Calculated properties

beta-Si3N4, substitutional Pb on the Si site, net spin 0 μB at charge 0 and 1 μB at charge -1 by r2SCAN (remark: one charge is never the lowest (negative U); such values missed their lab check) → emission bandwidth at 0 K for electron capture by a center of charge 0 0.56 eV, luminescence band width at 0 K for capture of a hole by the defect with charge -1 0.57 eV
monoclinic HfO2, substitutional Re on the Hf site, net spin 3 μB at charge -2 and 2 μB at charge -3, in a metastable form at charge -3 by HISS (remark: one charge is never the lowest (negative U); the spin is unsure; the host also self-traps holes; such values missed their lab check) → luminescence band width at 0 K for capture of a hole by the defect with charge -3 0.49 eV
4H-SiC, Si interstitial, net spin 0 μB at charge +4 and 1 μB at charge +3, in a metastable form at charge +4 by DD-r2SCAN (remark: one charge is never the lowest (negative U); an unsure charge correction; such values missed their lab check) → emission bandwidth at 0 K for electron capture by a center of charge +4 0.38 eV